Calculated properties

Compound	Space group	System	Theory	Remark	Result
rocksalt NpP	-	point defect Hf_Np, 1 out of 16	MACE-MPA-0 (machine-learned potential)	-	substitutional energy -0.92 eV
Y₇ScO₁₂	Pm	-	HSE06	-	atomic volume 12.6 Å^3/atom
CsYIn₂Br₆	R3	point defect V_In[0] (site 2 of 2), vs. pure elements, 30 atoms/cell	HSE06	doubtful: it includes the strain energy of another functional's geometry	formation energy E_f 0.74 eV
Nb₆Mo₅Ti	Immm	-	PBEsol	-	atomic volume 16.3 Å^3/atom
Al₂Mo₃W₂	R3̄m	-	PET-OMat-S (machine-learned potential)	-	Voigt–Reuss–Hill shear modulus 79.63 GPa; Young's modulus (Voigt–Reuss–Hill average) 211.0 GPa; C11 341.7 GPa; C12 157.0 GPa; C13 114.5 GPa; C33 350.9 GPa
Cd₆TeSe₅	P1	-	LDA	doubtful: it includes the strain energy of another functional's geometry	energy relative to the composition-weighted average of CdTe and CdSe in their P3121 forms 7.958 meV per atom
ScRhCoSi₂	I4̄m2	point defect Rh_Co[0], 25-atom supercell	WC	-	density of electronic states g(E) within roughly 0.4 eV on either side of the Fermi level 0.488 states/eV per atom
Cu3Au-type PtCu₃	-	point defect Cr_Pt, 1 out of 8	r2SCAN	-	substitutional energy 1.16 eV
Ti4MoC5	R-3m	-	r2SCAN	-	lattice parameter a 3.055 Å; length of lattice vector c 37.67 Å
Ga₂SnBi₂	I4/mmm	-	PBEsol	-	calculated E_gap 0.00 eV
Ba₂Pt₆AlP	R3̄m	point defect Baᵢ[0], vs. pure elements, 30 atoms/cell	SOGGA	doubtful: it includes the strain energy of another functional's geometry	formation energy E_f 1.61 eV
BaCu₂Al₃	Cmcm	point defect V_Cu[0], vs. pure elements, 24 atoms/cell	optPBE-vdW	doubtful: it includes the strain energy of another functional's geometry	formation energy E_f 1.24 eV
MgGaNO	Pca21	(100) surface, 11.2 Å film	r2SCAN+SOC	-	valence band maximum below the vacuum level 5.18 eV
Pd₃Al	I4/mcm	(1 0 1) surface plane, 8.9 Å slab	HISS	-	calculated E_gap 0.00 eV
LaRu₂Ge₂	I4/mmm	(1 0 0) surface plane, 8.5 Å slab	r2SCAN	-	mean nearest-neighbor separation 2.573 Å; extent of the slab's atomic coordinates along the surface normal 6.586 Å; minimum interatomic distance 2.403 Å
Pt₄GaSi	P4/mmm	point defect Cu_Ga, 1 out of 4	r2SCAN	-	density of electronic states g(E) within roughly 0.4 eV on either side of the Fermi level 0.266 states/eV per atom